First-principles data

At the r²SCAN level, ZrNpC2 in R-3m, #166 (non-spin-polarized) shows a formation energy of -0.4 eV per atom. According to r²SCAN, RuNiSb6 in Pn-3, #201 has a formation energy of -0.2 eV per atom. According to r²SCAN, In2YBa3O4 in P4/nmm, #129 has a formation energy of -2.4 eV per atom. At the r²SCAN level, Hf4O7(TeO3) in P21 shows a formation energy of -3.2 eV per atom. At the r²SCAN+rVV10 level, SnAl2BeP4 in I-4, #82 shows a formation energy of -0.5 eV per atom. At the r²SCAN level, Ti2Ta2Re2AgIn in Pmma shows a formation energy of -0.3 eV per atom. According to r²SCAN, Ta24NiS49 in Cm, #8 has a formation energy of -1.2 eV per atom. At the r²SCAN+U level, LiSr8Cu3As7O32S in Pm, #6 shows a formation energy of -2.2 eV per atom. At the r²SCAN+rVV10 level, K2AgNbS4 in Fddd shows a formation energy of -1.1 eV per atom. At the r²SCAN+U level, V2Si4O13 in C2, #5 shows a formation energy of -2.7 eV per atom. According to r²SCAN+rVV10, W3TeSe5 in R3m, #160 has a formation energy of -0.5 eV per atom. At the r²SCAN+rVV10 level, VMg3S4 in R-3m, #166 shows a formation energy of -1.6 eV per atom. At the r²SCAN0 level, Ca6ZrO8 in Fm-3m shows a formation energy of -3.3 eV per atom. According to r²SCAN, body-centered cubic vanadium has a formation energy of 0.0 eV per atom. At the r²SCAN level, Mo2N3 in Cm, #8 shows a formation energy of -0.5 eV per atom. At the rev-vdW-DF2 level, Ba4Te3 in R-3m, #166 shows a formation energy of -1.5 eV per atom. According to r²SCAN+U, InNi7Ag23KF48 in P-1, #2 has a formation energy of -1.6 eV per atom. According to r²SCAN+rVV10, GaInMgTe4 in I-4, #82 has a formation energy of -0.6 eV per atom. According to r²SCAN, Pt5AlSi in P4/mmm has a formation energy of -0.7 eV per atom. According to r²SCAN+rVV10, normal spinel magnesium indium sulfide has a formation energy of -1.1 eV per atom. At the r²SCAN level, HfCrCuS4 in Imma, #74 shows a formation energy of -1.3 eV per atom. At the r²SCAN level, Ni2PdGe2 in P4/nmm shows a formation energy of -0.2 eV per atom. At the r²SCAN level, Sc2GeN2 in P4/nmm, #129 (non-spin-polarized) shows a formation energy of -1.5 eV per atom. According to r²SCAN, Ti3Au3C2 in R-3m has a formation energy of -0.7 eV per atom. According to r²SCAN, AlPtNb in P-62m, #189 has a formation energy of -0.7 eV per atom. According to r²SCAN, CuSr4AsS3 in P6_3/mmc, #194 has a formation energy of -2.0 eV per atom. According to r²SCAN, GaNi3Mn2 in I4/mmm, #139 has a formation energy of -0.3 eV per atom. According to r²SCAN, Sn7Ti3ScSbO16 in P1, #1 has a formation energy of -2.2 eV per atom. At the r²SCAN+rVV10 level, CuAlBr4 in Pnma shows a formation energy of -0.9 eV per atom. At the r²SCAN level, Ti2Mo3CoAl2 in C2/m shows a formation energy of -0.1 eV per atom. According to r²SCAN, Sn4Cu4Hf3 in P-43m, #215 has a formation energy of -0.2 eV per atom. At the r²SCAN level, Al6Ga5Mg2Li11O24 in C2/m, #12 shows a formation energy of -2.6 eV per atom.